Pb₃AgSiSe₄Br₃ (123̄0) (No. 173) | r2SCAN meta-GGA (remark: perhaps lowered by a distortion) | surface formation energy: 0.25 J m-2
In₃CdSbTe₄ (No. 205) | r2SCAN+rVV10 | mean atomic volume: 33.7 Å³ per atom
Ni₄ScGe₂ (211) (No. 136), no spin | r2SCAN meta-GGA | workfunction: 4.51 eV
Ca₂Li₄Si₂S₃ (No. 166) | HSE06 hybrid DFT | calculated minimum direct band gap: 2.40 eV
NbRhO₄ (No. 33) | HSEsol | E_f: -2.04 eV atom⁻¹
ScHfN2 (P4/mmm), (110) surface | DFT (PBEsol) | surface formation energy: 1.56 J m-2
ordered K₀.₅Na₀.₅LaVO₄ (No. 11) | r2SCAN meta-GGA | E_f: -2.90 eV atom⁻¹
Sn₈Ge₂₃TcTe₃₂ (001) (No. 8) | r2SCAN+rVV10 | surface formation energy: 0.35 J m-2